Calculated properties

Crystal	Symmetry	Case	Method	Result
TiTaC2	P4/mmm	-	PBE	density of electronic states g(E) within roughly 0.2 eV on either side of the Fermi level 0.300 states/eV per atom; average Fermi velocity 6.758 10⁵ m/s
HfMo3N4	P2/m	-3% biaxial strain in the (001) plane	LAK	density of electronic states g(E) within roughly 0.2 eV on either side of the Fermi level 0.418 states/eV per atom
CoAl7	Pmmm	-	PBEsol	density of electronic states g(E) within roughly 0.2 eV on either side of the Fermi level 0.357 states/eV per atom
ZnGeTe2	P4/mmm	on the lattice of ZnCdTe2	PW91	density of electronic states g(E) within roughly 0.2 eV on either side of the Fermi level 0.259 states/eV per atom; average Fermi velocity 5.439 10⁵ m/s